Simulation summary

Task: estimate the r2SCAN result for PdNiY$_3$ (R3).
Answer: incompressibility 66 GPa

Q: What does r2SCAN give for OsCeBa$_2$O$_6$ (Fm-3m)?
A: The incompressibility is 152 GPa.

Q: What does r2SCAN+U give for manganese uranate (Cmmm)?
A: The incompressibility is 137 GPa.

Q: What does r2SCAN+rVV10 give for BaMg2Ga2N4 (P4/m)?
A: The incompressibility is 131 GPa.

Task: estimate the r2SCAN+U result for SrCo7F16 (Fm-3m).
Answer: incompressibility 127 GPa

Task: estimate the r2SCAN result for Co$_{27}$Mn$_{26}$Y (Pm-3m).
Answer: incompressibility 194 GPa

Task: estimate the r2SCAN result for Au$_3$Cu$_6$Si (C2/m).
Answer: incompressibility 159 GPa

Task: estimate the r2SCAN result for Al$_2$Cu$_3$Sr (Pnma).
Answer: incompressibility 77 GPa

Task: estimate the PBEsol result for AgCa$_2$Si$_2$ (C2/m).
Answer: incompressibility 64 GPa

Q: What does r2SCAN give for Pt$_4$SrP$_6$ (C2/m)?
A: The incompressibility is 151 GPa.

Q: What does r2SCAN give for MgCu$_2$SiSe$_2$S$_2$ (C2)?
A: The incompressibility is 74 GPa.

Task: estimate the r2SCAN result for HfCu$_3$Se$_4$ (P-43m).
Answer: incompressibility 33 GPa

Q: What does r2SCAN+U give for wolframite-type manganese molybdate (P2/c)?
A: The incompressibility is 129 GPa.

Q: What does r2SCAN+rVV10 give for Cr$_6$CsGe$_5$Te$_{18}$ (P-3m1)?
A: The incompressibility is 13 GPa.

Task: estimate the PBEsol result for GaCuNi$_2$ (I4/mmm).
Answer: incompressibility 193 GPa

Task: estimate the r2SCAN result for InPt (C2/m).
Answer: incompressibility 138 GPa

Task: estimate the r2SCAN result for Au$_2$BaO$_4$ (Cmmm).
Answer: incompressibility 65 GPa

Task: estimate the r2SCAN result for Sn$_7$Ir$_5$ (I4mm).
Answer: incompressibility 156 GPa

Task: estimate the r2SCAN result for In$_3$Sr$_7$O$_2$ (Cmmm).
Answer: incompressibility 40 GPa

Task: estimate the r2SCAN result for TaLiN$_2$ (R-3m).
Answer: incompressibility 151 GPa

Task: estimate the PBEsol result for BiRh2Te3 (Pc).
Answer: incompressibility 111 GPa

Q: What does r2SCAN give for Li2Ba3H4OCl2 (I4/mmm)?
A: The incompressibility is 40 GPa.

Task: estimate the PBEsol result for Al$_4$Nb$_4$Si$_2$C$_9$ (P-3m1).
Answer: incompressibility 231 GPa

Task: estimate the r2SCAN result for GaAg$_7$Pt$_{10}$B$_2$ (Cm).
Answer: incompressibility 166 GPa